r2SCAN meta-GGA run on substitutional Cl on the O site in amorphous Ga-Zn-O (Ga:Zn = 1:1), E_F = E_CBM, μ referenced to ½Cl2 and ½O2 (remark: a learned potential made the glass; not checked against measurements; some of its traps are shallow in r2SCAN, and may ionise in a larger cell) finished: SD of E_form over sites (charge state -1) = 0.41 eV
HSE06 hybrid DFT run on an O vacancy holding one H in amorphous In-Ge oxide (In:Ge = 5:1), Fermi level at the conduction band minimum, against ½O2 and ½H2 (remark: a learned potential made the glass; not checked against measurements; some of its traps are shallow in r2SCAN, and may ionise in a larger cell) finished: SD of E_form over sites (charge state -1) = 0.73 eV
HISS run on O interstitial defect in a low-density amorphous InGaZnO4 network (5.53 g cm⁻³), Fermi level at the conduction band edge, relative to ½O2 (remark: a learned potential made the glass; not checked against measurements, and a related check on crystals missed) finished: SD of E_form over sites (charge state -2) = 0.43 eV
HISS run on an O vacancy holding one H in amorphous Sn-Zn oxide (Sn:Zn = 2:1), Fermi level at the conduction band minimum, against ½O2 and ½H2 (remark: a learned potential made the glass; not checked against measurements; some of its traps are shallow in r2SCAN, and may ionise in a larger cell; at some sites another trap is over 1 eV lower) finished: SD of E_form over sites (charge state -1) = 0.68 eV
r2SCAN meta-GGA run on O vacancy holding one H in amorphous In-Nb oxide (In:Nb = 5:1), E_F = E_CBM, μ referenced to ½O2 and ½H2 (remark: a learned potential made the glass; not checked against measurements; single trapped electrons weren't searched, and may be lower in hybrids; some of its traps are shallow in r2SCAN, and may ionise in a larger cell) finished: SD of E_form over sites (charge state -1) = 0.36 eV
HSE06 (relaxed in HSE06) run on an O vacancy in amorphous Sn-Zn oxide (Sn:Zn = 1:1), Fermi level at the conduction band minimum, against ½O2 (remark: a learned potential made the glass; not checked against measurements) finished: SD of E_form over sites (charge state +2) = 0.71 eV
DD-PBE0 run on oxygen vacancy (V_O) in amorphous indium titanium oxide with In:Ti = 5:1, Fermi level at the conduction band edge, relative to ½O2 (remark: a learned potential made the glass; not checked against measurements; single trapped electrons weren't searched, and may be lower in hybrids) finished: SD of E_form over sites (charge state +2) = 0.49 eV
DD-PBE0 run on substitutional N on the O site in amorphous Ga-Zn-O (Ga:Zn = 2:1), E_F = E_CBM, μ referenced to ½N2 and ½O2 (remark: a learned potential made the glass; not checked against measurements, and a related check on crystals missed) finished: SD of E_form over sites (charge state +1) = 0.35 eV, SD of E_form over sites (charge state -1) = 0.36 eV
HSE06 hybrid DFT run on V_OH defect (one H inside an O vacancy) in a-In-Sn-Zn-O with In:Sn:Zn = 1:1:1, E_F = E_CBM, μ referenced to ½O2 and ½H2 (remark: a learned potential made the glass; not checked against measurements) finished: SD of E_form over sites (charge state +1) = 0.26 eV
r2SCAN meta-GGA run on oxygen vacancy (V_O) in amorphous indium tungsten oxide with In:W = 5:1, Fermi level at the conduction band edge, relative to ½O2 (remark: a learned potential made the glass; not checked against measurements; single trapped electrons weren't searched, and may be lower in hybrids) finished: SD of E_form over sites (charge state +2) = 0.53 eV
r2SCAN meta-GGA run on oxygen vacancy (V_O) in amorphous gallium tin oxide with Ga:Sn = 1:1, Fermi level at the conduction band edge, relative to ½O2 (remark: a learned potential made the glass; not checked against measurements) finished: SD of E_form over sites (charge state +2) = 0.82 eV
HISS run on substitutional Cl on the O site in amorphous Ga-Zn-O (Ga:Zn = 5:1), E_F = E_CBM, μ referenced to ½Cl2 and ½O2 (remark: a learned potential made the glass; not checked against measurements) finished: SD of E_form over sites (charge state +1) = 0.64 eV, SD of E_form over sites (charge state -1) = 0.81 eV
r2SCAN meta-GGA run on V_OH defect (one H inside an O vacancy) in a-In-Ga-Mg-O with In:Ga:Mg = 1:1:1, E_F = E_CBM, μ referenced to ½O2 and ½H2 (remark: a learned potential made the glass; not checked against measurements) finished: SD of E_form over sites (charge state +1) = 0.34 eV
r2SCAN meta-GGA run on O vacancy holding one H in amorphous In-Al oxide (In:Al = 2:1), E_F = E_CBM, μ referenced to ½O2 and ½H2 (remark: a learned potential made the glass; not checked against measurements) finished: SD of E_form over sites (charge state +1) = 0.17 eV
HSE06 hybrid DFT run on nitrogen incorporated in place of oxygen in an amorphous oxide of In, Ga and Zn in the atomic ratio 1:1:4, E_F = E_CBM, μ referenced to ½N2 and ½O2 (remark: a learned potential made the glass; not checked against measurements, and a related check on crystals missed) finished: SD of E_form over sites (charge state +1) = 0.37 eV
DD-PBE0 run on interstitial H in amorphous In2O3 (in cells of 150 atoms), Fermi level at the conduction band edge, relative to ½H2 (remark: a learned potential made the glass; not checked against measurements) finished: SD of E_form over sites (charge state +1) = 0.26 eV, standard deviation of the formation energy over sites in charge state -1 (only hydride configurations counted for charge -1) = 0.38 eV
HISS run on N on O's site in amorphous Ga-Zn oxide (Ga:Zn = 1:2), Fermi level at the conduction band minimum, against ½N2 and ½O2 (remark: a learned potential made the glass; not checked against measurements, and a related check on crystals missed) finished: SD of E_form over sites (charge state +1) = 0.49 eV, SD of E_form over sites (charge state -1) = 0.37 eV